Q: What does LAK on r²SCAN geometries give for a Zn atom (bonded to 4 O; 3.35 Å from the defect) at an O vacancy (charge +2; the missing O was bonded to 1 In and 3 Zn; nearest metals In at 2.3 Å, Zn at 2.4 Å, Zn at 2.5 Å, Zn at 2.7 Å and Zn at 3.3 Å) in amorphous In-Zn oxide (In:Zn = 1:2) (remark: such values missed their lab check; a learned potential made the glass)?
A: The ⁶⁷Zn quadrupolar coupling constant C_Q is -17.0 MHz.

Q: What does LAK on r²SCAN geometries give for a Zn atom (bonded to 4 O at 1.95 to 2.15 Å) in a-In–Ga–Zn–O with cation ratio In:Ga:Zn = 1:3:2 (defect-free, melt-quenched sample 7) (remark: such values missed their lab check; a learned potential made the glass)?
A: The ⁶⁷Zn quadrupolar coupling constant C_Q is 22.1 MHz.

Task: estimate the HSE06 on r²SCAN geometries result for a Zn atom (neighbours O at 2.00, 2.02, 2.12 and 2.39 Å; H at 1.62 Å; nearest metal Zn at 2.81 Å; 1.62 Å from the defect) at an O vacancy holding two H (charge 0; as two H on metals; the missing O was bonded to 1 In and 3 Zn; nearest metals Zn at 2.1 Å, Zn at 2.1 Å, Zn at 2.3 Å, In at 2.3 Å and Zn at 3.2 Å) in amorphous In-Zn oxide (In:Zn = 1:3) (remark: such values missed their lab check; a learned potential made the glass).
Answer: ⁶⁷Zn quadrupolar coupling constant C_Q -17.3 MHz and electric field gradient asymmetry parameter 0.52

Q: What does r2SCAN meta-GGA give for a Zn atom (bonded to 5 O; 2.00 Å from the defect) at an O vacancy holding one H (charge -1; as H on metal; the missing O was bonded to 2 In and 2 Zn; nearest metals In at 1.7 Å, Zn at 1.9 Å, Zn at 2.0 Å, Zn at 2.6 Å and Zn at 3.3 Å) in a-In–Ga–Zn–O with cation ratio In:Ga:Zn = 1:1:2 (remark: such values missed their lab check; a learned potential made the glass; it may ionize in a larger cell; metals trap two of the electrons, and in HSE06 such forms are almost never as stable as charge +1; includes a lasting rearrangement of the glass)?
A: The ⁶⁷Zn quadrupolar coupling constant C_Q is -14.7 MHz and the electric field gradient asymmetry parameter is 0.84.

Task: estimate the LAK on r²SCAN geometries result for a Zn atom (bonded to 4 O; 2.10 Å from the defect) at an O vacancy holding one H (charge +1; as H on metal; the missing O was bonded to 1 In, 1 Ga and 1 Zn; nearest metals Ga at 1.8 Å, Zn at 2.1 Å, In at 2.4 Å, Zn at 3.0 Å and Ga at 3.5 Å) in amorphous InGaZnO4 (remark: such values missed their lab check; a learned potential made the glass; includes a lasting rearrangement of the glass).
Answer: ⁶⁷Zn quadrupolar coupling constant C_Q 21.2 MHz

Task: estimate the r2SCAN meta-GGA result for a Zn atom (bonded to 4 O; 3.49 Å from the defect) at an O vacancy (charge +2; the missing O was bonded to 1 In and 3 Zn; nearest metals Zn at 2.2 Å, Zn at 2.6 Å, In at 2.7 Å, Zn at 2.7 Å and Zn at 3.3 Å) in a-In–Ga–Zn–O with cation ratio In:Ga:Zn = 3:1:1 (remark: such values missed their lab check; a learned potential made the glass).
Answer: ⁶⁷Zn quadrupolar coupling constant C_Q 38.0 MHz and electric field gradient asymmetry parameter 0.37

Q: What does HSE06 on r²SCAN geometries give for a Zn atom (bonded to 4 O; 2.44 Å from the defect) at an O vacancy (charge +2; the missing O was bonded to 1 In and 3 Zn; nearest metals In at 2.0 Å, Zn at 2.4 Å, Zn at 2.4 Å, Zn at 2.5 Å and Zn at 3.1 Å) in amorphous In-Ga-Zn oxide (In:Ga:Zn = 1:1:4) (remark: such values missed their lab check; a learned potential made the glass)?
A: The ⁶⁷Zn quadrupolar coupling constant C_Q is 28.0 MHz.

Q: What does r2SCAN meta-GGA give for a Zn atom (bonded to 4 O; 2.42 Å from the defect) at interstitial H (charge +1; as a hydroxyl; nearest metals Zn at 2.3 Å, Zn at 2.4 Å, In at 2.7 Å, In at 2.8 Å and Ga at 2.9 Å) in a-In–Ga–Zn–O with cation ratio In:Ga:Zn = 4:2:3 (remark: such values missed their lab check; a learned potential made the glass; the structure isn't a minimum in HSE06; includes a lasting rearrangement of the glass)?
A: The ⁶⁷Zn quadrupolar coupling constant C_Q is 12.9 MHz and the electric field gradient asymmetry parameter is 0.35.